Computed values

We ran r2SCAN+rVV10 on a sheet of Ge2SeTe (+2% uniaxial strain in its plane, at right angles to a shortest lattice vector) and found that its directional harmonic mean hole mass ⟨1/m_h*⟩⁻¹ is 0.163 m_e, its strain-induced change in total energy is 0.788 meV atom⁻¹ and its uniaxial membrane stress (negative in compression) is 0.649 N/m.
We ran r2SCAN+rVV10 on tetragonal ordered BaZr0.5Ti0.5O3 (space group P4/mmm) (+1% uniaxial strain along [001]) (remark: doubtful) and found that its directional harmonic mean hole mass ⟨1/m_h*⟩⁻¹ is 1.256 m_e.
We ran r2SCAN+D3(BJ) on trigonal Al2B4N5P (space group P3m1) and found that its directional harmonic mean hole mass ⟨1/m_h*⟩⁻¹ is 0.230 m_e.
When a freestanding sheet of Hf2ZrS6 is calculated with SCAN, the directional harmonic mean hole mass ⟨1/m_h*⟩⁻¹ is 0.263 m_e.
We ran DFT-PBE on In3Ga3Al2N8 (space group P3m1) and found that its directional harmonic mean hole mass ⟨1/m_h*⟩⁻¹ is 0.371 m_e.
We ran DFT-PBEsol on cubic K2VNbO6 (space group Fm-3m) (remark: doubtful) and found that its directional harmonic mean hole mass ⟨1/m_h*⟩⁻¹ is 1.418 m_e.
We ran DFT (LDA) on orthorhombic HfSn2GeO8 (space group Cmm2) (+1.5% uniaxial strain along [100]) and found that its directional harmonic mean hole mass ⟨1/m_h*⟩⁻¹ is 1.550 m_e, its strain-induced change in total energy is 2.538 meV atom⁻¹ and its uniaxial normal stress (compression negative) is 5.110 GPa.
When InAlO3 (space group R3c) (-0.75% uniaxial strain along [1-100]) is calculated with DFT-PBEsol, the directional harmonic mean hole mass ⟨1/m_h*⟩⁻¹ is 2.564 m_e, the strain-induced change in total energy is 0.586 meV atom⁻¹ and the uniaxial normal stress (compression negative) is -2.246 GPa.
When monoclinic SrTiGeO5 (space group P21/c) (+2.4% biaxial strain in the (001) plane) is calculated with DFT-PBEsol (remark: doubtful), the directional harmonic mean hole mass ⟨1/m_h*⟩⁻¹ is 2.527 m_e.
When rhombohedral LaScB2O6 (space group R-3) (+1.5% uniaxial strain along [11-20]) is calculated with DFT (LDA) (remark: doubtful), the directional harmonic mean hole mass ⟨1/m_h*⟩⁻¹ is 1.794 m_e.
When monoclinic ordered W0.25Mo0.75S1.5Se0.5 (space group Cm) (at 2 GPa) is calculated with DFT-PBE, the directional harmonic mean hole mass ⟨1/m_h*⟩⁻¹ is 0.713 m_e.
When tetragonal ordered Hf0.5Ti0.5O2 (space group P-4m2) is calculated with DFT (LDA) (remark: doubtful), the directional harmonic mean hole mass ⟨1/m_h*⟩⁻¹ is 1.089 m_e.
We ran DFT-PBE on MgCdSiGeO6 (space group R3) (+1.5% biaxial strain in the (0001) plane) (remark: doubtful) and found that its directional harmonic mean hole mass ⟨1/m_h*⟩⁻¹ is 2.412 m_e.
When rhombohedral arsenic triiodide (space group R-3) (+2% uniaxial strain along [1-100]) is calculated with rev-vdW-DF2 (remark: doubtful), the directional harmonic mean hole mass ⟨1/m_h*⟩⁻¹ is 0.932 m_e.
We ran DFT (r2SCAN) on monoclinic Al6N5P (space group Cm) (-3% biaxial strain in the (001) plane, other dimensions held) (remark: doubtful) and found that its directional harmonic mean hole mass ⟨1/m_h*⟩⁻¹ is 0.369 m_e.
We ran DFT-PBEsol on tetragonal ordered Mg0.75Cd0.125Zn0.125O (space group P4/mmm) (-2% uniaxial strain along [001]) (remark: doubtful) and found that its directional harmonic mean hole mass ⟨1/m_h*⟩⁻¹ is 0.649 m_e.
We ran DFT-PBEsol on rhombohedral ordered AlP0.25As0.75 (space group R3m) and found that its directional harmonic mean hole mass ⟨1/m_h*⟩⁻¹ is 0.272 m_e, its polycrystalline shear modulus in the Voigt-Reuss-Hill approximation is 40.90 GPa, its VRH Young's modulus is 104.0 GPa, its elastic tensor component C11 is 138.2 GPa and its elastic tensor component C12 is 48.67 GPa.
When rhombohedral AlGaO3 (space group R3c) (+1% uniaxial strain along [0001], other dimensions held) is calculated with DFT-PBEsol, the directional harmonic mean hole mass ⟨1/m_h*⟩⁻¹ is 1.454 m_e and the strain-induced change in total energy is 0.962 meV atom⁻¹.
We ran DFT-PBE on wurtzite silicon carbide (-0.75% biaxial strain in the (0001) plane) and found that its directional harmonic mean hole mass ⟨1/m_h*⟩⁻¹ is 0.693 m_e, its strain-induced change in total energy is 2.242 meV atom⁻¹ and its average in-plane stress (tensile positive) is -4.509 GPa. When unstrained SiC (α, P63mc) is measured, the hole mass is 1 m_e (weighted average).
When a sheet of Sb2SeTe2 (+1.5% uniaxial strain along a shortest lattice vector) is calculated with DFT (r2SCAN) (remark: doubtful), the directional harmonic mean hole mass ⟨1/m_h*⟩⁻¹ is 0.469 m_e.
We ran DFT (r2SCAN) on tetragonal RuIn3 (space group P42/mnm) (+3% uniaxial strain along [001]) and found that its directional harmonic mean hole mass ⟨1/m_h*⟩⁻¹ is 0.324 m_e, its strain-induced change in total energy is 5.034 meV atom⁻¹ and its uniaxial normal stress (compression negative) is 2.459 GPa.
We ran MS2 on orthorhombic Rb2YTe2F (space group Cmmm) and found that its directional harmonic mean hole mass ⟨1/m_h*⟩⁻¹ is 0.545 m_e.
We ran DFT-PBE on GeHfO4 (space group P-6m2) (remark: doubtful) and found that its directional harmonic mean hole mass ⟨1/m_h*⟩⁻¹ is 2.909 m_e.
We ran DFT-PBEsol on rhombohedral ordered ZnS0.8Se0.2 (space group R3m) (-0.5% uniaxial strain along [1-100]) and found that its directional harmonic mean hole mass ⟨1/m_h*⟩⁻¹ is 0.387 m_e, its strain-induced change in total energy is 0.172 meV atom⁻¹ and its uniaxial normal stress (compression negative) is -0.381 GPa.